DFT results

NaBaSb [F-43m] was studied in PET-OMat-S (machine-learned potential), where its E_f equals -0.79 eV per atom.

AgNiP (silver nickel phosphide) [#216] was studied in DFT-PBEsol, where its DOS within ~0.2 eV of E_F equals 0.647 states/eV per atom, its average Fermi velocity equals 5.976 10⁵ m/s, its modulus of rigidity (Hill average) equals 26.94 GPa, its aggregate Young's modulus Y (VRH) equals 75.98 GPa, its second-order elastic constant C11 equals 196.7 GPa and its second-order elastic constant C12 equals 113.5 GPa.

Ta4AuC2S [#187] was studied in DFT-PBEsol, where its second-order elastic constant C33 equals 351.3 GPa, its second-order elastic constant C44 equals 126.2 GPa, its ν (Hill average) equals 0.299, its polycrystalline P-wave velocity equals 5.113 km/s, its shear sound speed (polycrystalline) equals 2.740 km/s and its Debye characteristic temperature from elastic data equals 379.2 K.

Within DFT-r2SCAN, ordered Hg0.25Zn0.75Te [#215] is found to have a theoretical E_g^dir of 1.092 eV.

delta-TaNO (biaxially strained by +0.75% in the (001) plane) was studied in DFT-r2SCAN, where its energy relative to the unstrained structure equals 1.773 meV atom⁻¹ and its avg. in-plane stress (+ = tension) equals 2.896 GPa.

Within DFT-HSE06, RuSn [Pm-3m] is found to have an atomic volume of 16.2 Å^3/atom.

Within PBEsol+DMFT, TiGeO4 [P2/c] (on the lattice of SnGeO4) is found to have a maximum PM-phase persistent d-shell moment of 0.000 Bohr magnetons and a largest instantaneous d-electron local moment of 1.141 Bohr magnetons.

Within DFT-r2SCAN, intermetallic Mn5Cu [#65] (remark: doubtful: the cell isn't fully relaxed) is found to have an E_f of 0.20 eV per atom.

intermetallic Pd5Zn [#65] was studied in DFT-r2SCAN (remark: without LO-TO splitting), where its highest phonon wavenumber at q = 0 (without LO–TO splitting) equals 216 cm^-1.

intermetallic Ta3In [#123] (biaxially strained by -1.2% in the (100) plane) was studied in HISS+SOC (remark: without LO-TO splitting), where its highest phonon wavenumber at q = 0 (without LO–TO splitting) equals 195 cm^-1.

intermetallic TaAlW6 [#123] was studied in MACE-MPA-0 (machine-learned potential), where its second-order elastic constant C44 equals 95.28 GPa, its ν (Hill average) equals 0.349, its polycrystalline P-wave velocity equals 5.005 km/s, its shear sound speed (polycrystalline) equals 2.410 km/s and its Debye characteristic temperature from elastic data equals 319.4 K.

Ag4CaSb2 (silver calcium antimonide) [#166] was studied in TM, where its E_f equals -0.30 eV per atom.

Within BEEF-vdW, intermetallic ZrRhPdPt [#47] is found to have a DOS within ~0.2 eV of E_F of 0.825 states/eV per atom, an average Fermi velocity of 3.161 10⁵ m/s, a modulus of rigidity (Hill average) of 91.77 GPa, an aggregate Young's modulus Y (VRH) of 236.7 GPa, a ν (Hill average) of 0.290 and a polycrystalline P-wave velocity of 4.960 km/s.

Within DFT-PBEsol, LiPd2H (lithium palladium hydride) [#227] is found to have a K_0 of 84 GPa.

CsRbPtH2 [R3m] was studied in SevenNet-l3i5 (machine-learned potential) (remark: doubtful: it relaxed to a cell whose proportions differ from the given one's by over 8%), where its E_f equals -0.32 eV per atom.

intermetallic EuRhGa [#129] was studied in DFT (LDA), where its net magnetization equals 2.33 μB/atom.

intermetallic RhPt2Sn [#123] was studied in DFT-HSE06, where its E_f equals -0.53 eV per atom.

In7NSb6 [R3m] was studied in DFT-r2SCAN, where its DOS within ~0.4 eV of E_F equals 0.126 states/eV per atom.

NbRu2 [P-6m2] was studied in DFT-PBEsol, where its second-order elastic constant C33 equals 480.3 GPa, its second-order elastic constant C44 equals 50.76 GPa, its direction-averaged ω_p equals 5.944 eV, its ħω_p,ab equals 6.667 eV, its intraband plasma energy for polarisation parallel to the c axis equals 4.135 eV and its ρ_0λ averaged over transport directions equals 7.286 10⁻¹⁶ Ω m².

WSTe [P-3m1] (+2.4% biaxial strain in the (0001) plane) was studied in rev-vdW-DF2, where its energy relative to the unstrained structure equals 14.62 meV atom⁻¹ and its avg. in-plane stress (+ = tension) equals 4.588 GPa.

Within r²SCAN+D3(BJ), FrCsKLaI6 [#216] (remark: doubtful) is found to have a harmonic mean of the directional hole effective masses of 1.349 m₀.

Within WC, Nb2WAlC2 [P63mc] is found to have a DOS within ~0.4 eV of E_F of 0.401 states/eV per atom.

Hg3Sb2AsP3 [Cm] was studied in HSE06+D3(BJ) (remark: doubtful: it includes the strain energy of another functional's geometry), where its HgAsP–HgSbP mixing energy (R3m endmembers as reference) equals 2.439 meV atom⁻¹.

Within PET-MAD-S 1.6 (machine-learned potential), In2Ga3BSb6 [#25] (remark: without LO-TO splitting) is found to have a highest phonon wavenumber at q = 0 (without LO–TO splitting) of 484 cm^-1.

Ca2HfNbN4 (calcium hafnium niobium nitride) [#10] was studied in DFT-PBEsol, where its wavenumber of the lowest-lying optical phonon at the Brillouin zone centre (negative if imaginary) equals 128.0 cm^-1.

Within PET-MAD-S 1.6 (machine-learned potential), YSc5WO12 [P1] is found to have a modulus of rigidity (Hill average) of 77.03 GPa, an aggregate Young's modulus Y (VRH) of 200.2 GPa, a maximum phonon frequency at Γ (simulation cell) of 819.7 cm^-1, a Sc6WO12–Y6WO12 mixing energy (R-3 endmembers as reference) of 6.449 meV atom⁻¹, a ν (Hill average) of 0.300 and a polycrystalline P-wave velocity of 7.230 km/s.

Within rVV10, ordered NbOI1.5Br0.5 [#1] is found to have a modulus of rigidity (Hill average) of 20.95 GPa, an aggregate Young's modulus Y (VRH) of 52.03 GPa, a maximum phonon frequency at Γ (simulation cell) of 399.4 cm^-1, a NbOBr2–NbOI2 mixing energy (C2 endmembers as reference) of -1.602 meV atom⁻¹ and a ν (Hill average) of 0.242.

Within DFT-PBEsol, Na2OsZnC6N6 [Fm-3m] is found to have an onset energy of strong light absorption (abs. coeff. 10/μm) of 4.525 eV, a R(589 nm) of 9.374 %, a refractive index n (λ = 589 nm) of 1.883, an extinction coefficient k at 589 nm of 0.000, a refractive index n (λ = 193 nm) of 1.567 and an extinction coefficient k at 193 nm of 0.454.

intermetallic TiNbGaAl [#47] was studied in rMS-RPBEl, where its atomic volume equals 16.2 Å^3/atom.

Within rVV10, Nb2O2IBr3 [P1] is found to have an E_f of -1.79 eV per atom.

Within DFT-r2SCAN, BaTaNbF6 [P312] is found to have an electron effective mass m* of 0.22 m₀.

TaWCo6 [P4/mmm] was studied in vdW-DF3-opt2, where its DOS within ~0.2 eV of E_F equals 0.903 states/eV per atom.